HISS gives rhombohedral BiAu2Se (space group R-3m, No. 166) a near-Fermi-level density of states (DOS, window half-width ≈ 0.2 eV) of 0.339 states/eV per atom and a Fermi velocity averaged over the Fermi surface of 8.649 10⁵ m/s.
optB86b-vdW+SOC predicts that cubic InCo4U (space group F-43m, No. 216) has a near-Fermi-level density of states (DOS, window half-width ≈ 0.2 eV) of 1.342 states/eV per atom, a maximum site-projected spin moment of 0.449 Bohr magnetons and a maximum on-site orbital magnetic moment (absolute value) of 0.299 Bohr magnetons.
rev-vdW-DF2 gives Zr2TiCu3 (space group P4/mmm) a near-Fermi-level density of states (DOS, window half-width ≈ 0.2 eV) of 1.337 states/eV per atom, a near-EF spin polarization of 0.78 % and a maximum site-projected spin moment of 0.259 Bohr magnetons.
optB88-vdW predicts that trigonal Si4CGe3 (space group P3m1, No. 156) has a near-Fermi-level density of states (DOS, window half-width ≈ 0.2 eV) of 0.124 states/eV per atom.
revTPSS predicts that monoclinic Ru5Nb4Ta (space group P2/m, No. 10) (at 2.5 GPa) has a near-Fermi-level density of states (DOS, window half-width ≈ 0.2 eV) of 0.670 states/eV per atom.
AM05 predicts that tetragonal GaCoFe (space group I4mm, No. 107) has a near-Fermi-level density of states (DOS, window half-width ≈ 0.2 eV) of 0.725 states/eV per atom, a Fermi velocity averaged over the Fermi surface of 3.281 10⁵ m/s, a near-EF spin polarization of -37.57 % and a maximum site-projected spin moment of 2.242 Bohr magnetons.
vdW-DF2 predicts that tetragonal Al3NiRu2 (space group P4/mmm, No. 123) (+0.8% uniaxial strain along [001]) has a near-Fermi-level density of states (DOS, window half-width ≈ 0.2 eV) of 0.531 states/eV per atom.
DFT-PBEsol predicts that ZrNi4Sb (space group F-43m) (+2.4% biaxial strain in the (001) plane, other dimensions held) has a near-Fermi-level density of states (DOS, window half-width ≈ 0.2 eV) of 0.641 states/eV per atom, a near-EF spin polarization of -36.45 %, a maximum site-projected spin moment of 0.266 Bohr magnetons, an E(ε) − E(0) of 17.34 meV per atom and an average in-plane stress (tensile positive) of 8.159 GPa.